Calculated properties

[r²SCAN+rVV10] CsTaSe5 (space group P21): net spin moment = 0.00 μB per atom